formula	symmetry	method	result
Sr2Al3Si4	Cmce	r2SCAN	number of 3p electrons per aluminum atom in filled states 2.1; occupied Al 3p band center relative to the Fermi level -4.17 eV; number of 3p electrons per silicon atom in filled states 3.1; occupied Si 3p band center relative to the Fermi level -2.61 eV
C29H32N4O4	I-4	r2SCAN+rVV10	number of 2p electrons per nitrogen atom in filled states 4.1; mean energy of the filled nitrogen 2p states measured from the valence band edge -5.61 eV
LaCu2SiP	I4mm	r2SCAN	number of 3p electrons per silicon atom in filled states 3.1; occupied Si 3p band center relative to the Fermi level -3.78 eV; number of 3p electrons per phosphorus atom in filled states 3.8; occupied P 3p band center relative to the Fermi level -4.49 eV
BiGa2BO6	C2/c	r2SCAN	number of 6s electrons per bismuth atom in filled states 1.9; mean energy of the filled bismuth 6s states measured from the valence band edge -7.79 eV; number of 6p electrons per bismuth atom in filled states 1.2; mean energy of the filled bismuth 6p states measured from the valence band edge -3.42 eV; number of 4s electrons per gallium atom in filled states 0.5; mean energy of the filled gallium 4s states measured from the valence band edge -6.12 eV
KFeCr2O8	C2/m	r2SCAN+U	number of 2p electrons per oxygen atom in filled states 4.7; mean energy of the filled oxygen 2p states measured from the valence band edge -2.27 eV
Y3Ga2Sn2	Immm	r2SCAN	number of 5s electrons per tin atom in filled states 1.2; occupied Sn 5s band center relative to the Fermi level -7.88 eV; number of 5p electrons per tin atom in filled states 2.9; occupied Sn 5p band center relative to the Fermi level -2.65 eV
SrTeO4	I41/a	r2SCAN	number of 5s electrons per tellurium atom in filled states 0.7; mean energy of the filled tellurium 5s states measured from the valence band edge -7.96 eV; number of 5p electrons per tellurium atom in filled states 1.3; mean energy of the filled tellurium 5p states measured from the valence band edge -4.03 eV; number of 2p electrons per oxygen atom in filled states 5.0; mean energy of the filled oxygen 2p states measured from the valence band edge -1.59 eV
Zr5Rh2Al4	Pbam	r2SCAN	number of 4d electrons per zirconium atom in filled states 3.1; occupied Zr 4d band center relative to the Fermi level -2.32 eV; number of 4d electrons per rhodium atom in filled states 8.3; occupied Rh 4d band center relative to the Fermi level -3.39 eV; number of 3p electrons per aluminum atom in filled states 2.3; occupied Al 3p band center relative to the Fermi level -2.72 eV